DFT results

stannous oxide (SnO), nanosheet
functional: DFT-LDA
valence band maximum below the vacuum level: 5.66 eV

thallium(I) bromide (TlBr), nanosheet, strained +1.6% along both in-plane axes
functional: PW91
valence band maximum below the vacuum level: 5.58 eV

W₂MoS₄Se₂, nanosheet
functional: MS2
remark: doubtful
valence band maximum below the vacuum level: 5.96 eV

In4Te2SeS, sheet, +1.5% uniaxial strain along a shortest lattice vector
functional: DFT (PBE)
remark: doubtful
valence band maximum below the vacuum level: 5.32 eV

ZrSSe, nanosheet
functional: DFT (PBE)
remark: doubtful
valence band maximum below the vacuum level: 5.79 eV

WMoSe₃Te, nanosheet
functional: DFT (PBEsol)
remark: doubtful
valence band maximum below the vacuum level: 5.33 eV

ZrSnS₂Se₂, nanosheet, uniaxially strained by +2% along a shortest lattice vector, transverse dimensions unchanged
functional: HSE03
remark: doubtful
valence band maximum below the vacuum level: 6.54 eV

BiSb₃Se₃Te₃, nanosheet
functional: r2SCAN meta-GGA
remark: doubtful
valence band maximum below the vacuum level: 5.67 eV

In2S3, sheet
functional: DFT-LDA
valence band maximum below the vacuum level: 6.90 eV

In₂GaTe₃, nanosheet
functional: DFT (PBEsol)
valence band maximum below the vacuum level: 5.39 eV

Tl2Ga2SSe3, sheet
functional: r2SCAN meta-GGA
remark: doubtful
valence band maximum below the vacuum level: 6.62 eV

vanadium disulfide (VS₂), nanosheet
functional: DFT (PBE)
valence band maximum below the vacuum level: 5.94 eV

Mo₃S₄Se₂, nanosheet
functional: r²SCAN+rVV10
remark: doubtful
valence band maximum below the vacuum level: 5.67 eV

BiSb₃S₆, nanosheet, with the lattice vectors of BiSb₃Se₆
functional: HSE06@PBE
remark: doubtful
valence band maximum below the vacuum level: 6.33 eV

GaAsP₂, nanosheet, uniaxially strained by +1.5% along a shortest lattice vector, transverse dimensions unchanged
functional: r2SCAN meta-GGA
remark: doubtful
valence band maximum below the vacuum level: 5.99 eV

Ga2S3, sheet
functional: DFT (PBE)
remark: doubtful
valence band maximum below the vacuum level: 6.52 eV

MgCdCl4, sheet, on the lattice of MgZnCl4
functional: PBE+D3
valence band maximum below the vacuum level: 7.96 eV

germanium monoselenide (GeSe), nanosheet, with the lattice vectors of GeS
functional: HSE06@PBE
valence band maximum below the vacuum level: 3.64 eV

antimony(III) telluride (Sb₂Te₃), nanosheet
functional: HSE06@PBE
valence band maximum below the vacuum level: 4.92 eV

SnSSe, nanosheet
functional: DFT (PBEsol)
remark: doubtful
valence band maximum below the vacuum level: 6.00 eV

zirconium triselenide (ZrSe₃), nanosheet, strained +1.6% along both in-plane axes
functional: r2SCAN meta-GGA
valence band maximum below the vacuum level: 5.67 eV

MoWSe4, sheet
functional: DFT (PBE)
valence band maximum below the vacuum level: 5.24 eV

ordered In₀.₅Ga₀.₅Te, nanosheet
functional: PBEsol+SOC
remark: doubtful
valence band maximum below the vacuum level: 5.06 eV

ordered GaSe₀.₂₅S₀.₇₅, nanosheet, uniaxially strained in-plane by -0.8%, normal to a shortest lattice vector
functional: DFT-LDA
remark: doubtful
valence band maximum below the vacuum level: 6.42 eV